Computed values

N on O's site in amorphous InGaZnO4, at an O site originally bonded to Ga at 1.81 Å, Zn at 2.00 Å, In at 2.10 Å, Fermi level at the conduction band minimum, against ½N2 and ½O2 by HISS (remark: a learned potential made the glass; not checked against measurements, and a related check on crystals missed; one site in one model) -> energy of formation for charge state +1 5.93 eV, energy of formation for charge state -1 3.95 eV
gas-phase dissociative ionization e⁻ + c-Si6H12 → H11Si6⁺ (SMILES [SiH]1[SiH2][SiH2][SiH2][SiH2][SiH2]1) + H + 2 e⁻, parent molecule: cyclohexasilane by B2GP-PLYP-D3(BJ)//ωB97X-D3(BJ) (remark: not checked against measurements) -> thermochemical threshold at 0 K 10.00 eV
the gas-phase reaction GeF3(OH) → GeF3 + OH by a collision-limit estimate on PBE0-D3(BJ) (remark: not checked against measurements) -> log10(k∞,max/s⁻¹) at 200 °C -28.3, log10(k∞,max/s⁻¹) at 300 °C -20.3, log10(k∞,max/s⁻¹) at 400 °C -14.7
calcium iridium silicide CaIrSi3 in I4mm, tetragonal, r2SCAN-relaxed structure by r²SCAN + Boltzmann transport with a constant relaxation time (remark: this method missed its lab check on Hall coefficients for a constant mean free path) -> low-field Hall coefficient R_0 for H ∥ a at T = 295 K 2.90 ×10⁻¹⁰ m³/C, low-field ordinary Hall coefficient R_H at 295 K for B ∥ c 0.278 ×10⁻¹⁰ m³/C, direction-averaged initial slope dρ_H/dB of the ordinary Hall resistivity at 295 K (negative if electron-like) 2.03 ×10⁻¹⁰ m³/C
hafnium oxide (HfO2) in Pca21, orthorhombic, Cu interstitial by DD-RSH-CAM -> d_min(Cu–O), q = +3 1.77 Å, d_min(Cu–O), q = +2 1.85 Å, d_min(Cu–O), q = +1 1.89 Å, d_min(Cu–O), q = -1 2.01 Å
intermediate in the aqueous oxidation of the Ge-Ge bond of Ge(OH)3-GeH3 (a cluster model of germanium) by H2O2, 3 further explicit waters, etchant at 1 mol/L, multistep oxidation; at this point: adduct by B3LYP-D4/C-PCM -> Ge–Ge(leaving group) distance 2.446 Å
bare tungsten(110), reaction Hf(MeCp)2Me(OMe) → C14H19HfO* + H* (by C-H scission; Hf(MeCp)2Me(OMe) = methoxo(methyl)bis(methylcyclopentadienyl)hafnium) at a full inhibitor layer of trimethoxy(propyl)silane (bound by Si(nPr)(OMe)3 → SiC5H13O2* + CH2O* + ½ H2; 2.0 per nm²), 1.48 nm² slab cell, gas phase at 10 Pa by transition-state theory on optB88-vdW//r²SCAN+rVV10 (remark: not checked against measurements; a product has no bond to the surface, and might desorb; assumes that the H is carried off; the reference layer relaxed to a lower form; with estimated vibrations) -> log10 of the net turnover frequency in s⁻¹ at 150 °C, neglecting competing reactions -11.3, log10 of the net turnover frequency in s⁻¹ at 250 °C, neglecting competing reactions -9.4, log10 of the net turnover frequency in s⁻¹ at 350 °C, neglecting competing reactions -8.6
reaction Ir(CH2CHCHCH2)(Cp)* → Ir(cyclo[CCHCHCHCH])(CH2CHCHCH2)* + H* on Ir(211) by harmonic transition-state theory on optB88-vdW//rev-vdW-DF2 (remark: the same calculation in rev-vdW-DF2 missed its lab check on barriers; the barrier may be far too high, as the path may not begin at the reactant's lowest pose; DFT didn't follow the whole path) -> log10(k_1/s⁻¹), forward step, T = 200 °C 5.5, log10(k_1/s⁻¹), forward step, T = 300 °C 6.9, log10(k_1/s⁻¹), forward step, T = 400 °C 7.8, 300 °C reverse rate constant per site at unit coverages, log10(k/s⁻¹) -10.1, log10 γ at 300 °C, γ = reaction probability per gas-surface collision 0.0
gaseous MnOF2, name: difluorooxomanganese by ωB97M-V without VV10//ωB97X-D3(BJ) (remark: not checked against measurements) -> mean static electronic polarizability ⟨α⟩ 4.77 Å3
clean RuAl(110) surface, surface Al atom (bonded to 6 Ru and 3 Al, and to C and Co of the adsorbate; 0.1 Å below the adsorbate-free surface's top heavy atom) beside reacted Co(CO)3(NO) (split into C2CoNO3 (on Al and Ru) and CO (on Ru)), θ = 1.00 nm⁻² by r²SCAN on r²SCAN+rVV10 geometries (remark: other products may be lower) -> Al Bader charge (ground state) 1.95 e, net Bader charge of the core-ionized aluminum atom, core-hole charge included 0.54 e
gaseous Rh(hfac)(CO)2, name: dicarbonyl(hexafluoroacetylacetonato)rhodium by ωB97M-V//ωB97X-D3(BJ) -> contribution of carbon 2p atomic orbitals to the molecular orbital holding the excess electron in the relaxed anion 60 %, contribution of oxygen 2p atomic orbitals to the molecular orbital holding the excess electron in the relaxed anion 30 %, contribution of fluorine 2p atomic orbitals to the molecular orbital holding the excess electron in the relaxed anion 4 %, r.m.s. radius of the attached electron's orbital in the geometry-optimised anion 2.0 Å
S substituting for Ti at the coincidence interface of C54 TiSi2(001) with Si-terminated 3C-SiC(111), 1 solute per 0.59 nm², 3:7 surface-cell coincidence, twist 10.7°, SiC strain 1.6% and 1%, axes set so that a < b < c by RPBE (remark: not checked against measurements; an idealized interface, with no sites tried inside the SiC; the solute relaxes over 1 Å off that site) -> E_seg at the most stable segregation site, relative to a substitutional site in bulk TiSi2 (negative if bound) -2.57 eV
Ge(100)(2×1) with two Br atoms per dimer (one on each Ge), etch step (*Ge)GeBr3 → *GeBr + GeBr2(g) (GeBr2 leaving; once the site has reacted with 2 Br2), cell area 1.28 nm² by r²SCAN+rVV10 (remark: includes the strain of a crowded layer) -> outward dipole moment of the cell at the TS relative to the unreacted surface 0.07 e Å, Hirshfeld charge on the reacting Br atom at the transition state -0.12 e
Hf(OEt)4 adsorbed on amorphous SiO2 with 4.1 Si-CH3 per nm², adsorbed without dissociation, 0.34/nm² by HSE06-D3//r²SCAN+rVV10 (remark: not checked against measurements; one small patch, and a learned potential made the glass; counts from the monomer, though the vapour can be largely dimers) -> E_ads (negative for stable adsorption) -0.98 eV
a (100) superlattice of rutile TiO2 and SiO2, 5 and 1 cation planes in turn, stress-free, space group P2/m, the ideal rutile cell's axes by DFT (PBEsol) (remark: not checked against measurements) -> a 4.553 Å, cell parameter along the b axis 4.518 Å, unit cell parameter c 2.895 Å, unit-cell volume per formula unit (V/Z) 29.77 Å3, maximum lattice angle deviation from 90° 0.4 deg
(100)-oriented HfF4 surface, reaction Hf* + F* + CH3OH(g) → Hf(OCH3)* + HF(g) at a top Hf atom (originally bonded to 6 F), 1.52 nm² supercell by r²SCAN+rVV10 (remark: not checked against measurements) -> energy of reaction for ligand uptake -0.04 eV